DFT results

HSE06 hybrid DFT run on bixbyite diindium trioxide (space group Ia-3, #206), complex formed by a vacant oxygen site and a nitrogen substitutional on oxygen (Va_{O}–N_{O}), in the lowest form on its migration path (remark: a rival form or path lies close; not checked against measurements) finished: algebraically smallest eigenvalue of P_ij, the elastic dipole tensor, in the +1 charge state with E_F at the valence-band edge (positive if the crystal expands) = 2.4 eV, elastic dipole P_mid (intermediate eigenvalue, positive for outward expansion of the crystal), charge +1, E_F = VBM = 4.6 eV, largest elastic dipole eigenvalue at charge +1, Fermi energy at the valence-band maximum (positive if the lattice expands) = 6.6 eV
DD-r2SCAN run on indium gallium zinc oxide (space group P2/m, #10), interstitial oxygen (O_{i}), with its cations ordered, in its lowest form at each charge (remark: not checked against measurements) finished: algebraically smallest eigenvalue of P_ij, the elastic dipole tensor, in the -2 charge state with E_F at the valence-band edge (positive if the crystal expands) = -1.0 eV, elastic dipole P_mid (intermediate eigenvalue, positive for outward expansion of the crystal), charge -2, E_F = VBM = 11.1 eV, largest elastic dipole eigenvalue at charge -2, Fermi energy at the valence-band maximum (positive if the lattice expands) = 16.5 eV
DD-r2SCAN run on wurtzite gallium mononitride, interstitial tantalum (Ta_{i}), in its lowest form at each charge (remark: the same atoms are lower as another defect; not checked against measurements) finished: algebraically smallest eigenvalue of P_ij, the elastic dipole tensor, in the +2 charge state with E_F at the valence-band edge (positive if the crystal expands) = 23.9 eV, elastic dipole P_mid (intermediate eigenvalue, positive for outward expansion of the crystal), charge +2, E_F = VBM = 30.6 eV, largest elastic dipole eigenvalue at charge +2, Fermi energy at the valence-band maximum (positive if the lattice expands) = 32.9 eV
DD-r2SCAN run on ordered Hf0.5Zr0.5O2 (space group Pc, #7), platinum substitutional on hafnium (Pt_{Hf}), an ordered alloy, in its lowest form at each charge (remark: not checked against measurements) finished: P_min (q = 0), lowest principal value of the elastic dipole tensor P_ij (P > 0 for expansion) = -3.7 eV, second-largest principal component of the elastic dipole tensor for charge state 0 (positive if the defect expands the lattice) = 1.4 eV, largest eigenvalue of the defect force-dipole tensor at charge 0 (positive when the defect expands the lattice) = 8.7 eV
DD-r2SCAN run on 4H-carborundum, interstitial silicon (Si_{i}), in its lowest form at each charge (remark: not checked against measurements) finished: P_min (q = 0), lowest principal value of the elastic dipole tensor P_ij (P > 0 for expansion) = 8.8 eV, second-largest principal component of the elastic dipole tensor for charge state 0 (positive if the defect expands the lattice) = 17.9 eV, largest eigenvalue of the defect force-dipole tensor at charge 0 (positive when the defect expands the lattice) = 39.6 eV
HSEsol run on α-quartz germanium(IV) oxide, hafnium substitutional on germanium (Hf_{Ge}), in its lowest form at each charge (remark: not checked against measurements) finished: P_min (q = 0), lowest principal value of the elastic dipole tensor P_ij (P > 0 for expansion) = 1.7 eV, second-largest principal component of the elastic dipole tensor for charge state 0 (positive if the defect expands the lattice) = 4.1 eV, largest eigenvalue of the defect force-dipole tensor at charge 0 (positive when the defect expands the lattice) = 7.0 eV
HSE06 hybrid DFT run on alpha-quartz silicon(IV) oxide, rhenium substitutional on silicon (Re_{Si}), in its lowest form at each charge (remark: the supercell may bias an open shell's anisotropy; not checked against measurements) finished: algebraically smallest eigenvalue of P_ij, the elastic dipole tensor, in the +2 charge state with E_F at the valence-band edge (positive if the crystal expands) = -2.4 eV, elastic dipole P_mid (intermediate eigenvalue, positive for outward expansion of the crystal), charge +2, E_F = VBM = -0.8 eV, largest elastic dipole eigenvalue at charge +2, Fermi energy at the valence-band maximum (positive if the lattice expands) = 4.1 eV
RPBE run on L12 scandium trialuminide, phosphorus substitutional on aluminum (P_{Al}) (remark: not checked against measurements) finished: lowest eigenvalue of the elastic dipole tensor (positive for lattice expansion) = -2.7 eV, second-largest principal component of the elastic dipole tensor (positive if the defect expands the lattice) = -2.7 eV, largest eigenvalue of the defect force-dipole tensor (positive when the defect expands the lattice) = 2.0 eV
HSE06 hybrid DFT run on diamond cubic elemental silicon (space group Fd-3m, #227), interstitial manganese (Mn_{i}), in its lowest form at each charge finished: algebraically smallest eigenvalue of P_ij, the elastic dipole tensor, in the +1 charge state with E_F at the valence-band edge (positive if the crystal expands) = 3.8 eV, elastic dipole P_mid (intermediate eigenvalue, positive for outward expansion of the crystal), charge +1, E_F = VBM = 4.7 eV, largest elastic dipole eigenvalue at charge +1, Fermi energy at the valence-band maximum (positive if the lattice expands) = 4.7 eV
r2SCAN meta-GGA run on CaF2 (space group Fm-3m), Cu on Ca's site next to a vacancy of Ca, in the lowest form on its migration path (remark: a rival form or path lies close; the supercell may bias an open shell's anisotropy; not checked against measurements) finished: algebraically smallest eigenvalue of P_ij, the elastic dipole tensor, in the -2 charge state with E_F at the valence-band edge (positive if the crystal expands) = 3.7 eV, elastic dipole P_mid (intermediate eigenvalue, positive for outward expansion of the crystal), charge -2, E_F = VBM = 4.3 eV, largest elastic dipole eigenvalue at charge -2, Fermi energy at the valence-band maximum (positive if the lattice expands) = 11.3 eV
r2SCAN meta-GGA run on alpha-Al2O3 (space group R-3c), Co on Al's site, in its lowest form at each charge (remark: the supercell may bias an open shell's anisotropy; not checked against measurements) finished: algebraically smallest eigenvalue of P_ij, the elastic dipole tensor, in the +1 charge state with E_F at the valence-band edge (positive if the crystal expands) = -2.2 eV, elastic dipole P_mid (intermediate eigenvalue, positive for outward expansion of the crystal), charge +1, E_F = VBM = -2.2 eV, largest elastic dipole eigenvalue at charge +1, Fermi energy at the valence-band maximum (positive if the lattice expands) = 5.2 eV
r2SCAN meta-GGA run on monoclinic HfO2 (space group P21/c), vacancy of O next to interstitial H, in its lowest form at each charge (remark: the supercell may bias an open shell's anisotropy; not checked against measurements) finished: algebraically smallest eigenvalue of P_ij, the elastic dipole tensor, in the -2 charge state with E_F at the valence-band edge (positive if the crystal expands) = -3.8 eV, elastic dipole P_mid (intermediate eigenvalue, positive for outward expansion of the crystal), charge -2, E_F = VBM = 1.2 eV, largest elastic dipole eigenvalue at charge -2, Fermi energy at the valence-band maximum (positive if the lattice expands) = 12.5 eV